Simulation summary

HfV₂CN₂ (I4mm, No. 107)
functional: DFT-PBEsol
bulk modulus K: 284 GPa

CoSnCl5F (P1)
functional: DFT (LDA)
maximum local spin moment: 2.445 μB

cubic trivanadium silicide, [111] axis strained uniaxially by +1.6%
functional: MACE-MPA-0 (machine-learned potential)
wavenumber of the lowest-lying optical phonon at the Brillouin zone centre (negative if imaginary): 116.7 cm⁻¹

Cs3AgTe (P63/m)
functional: hybrid DFT (HSE06)
volume: 50.5 Å³/atom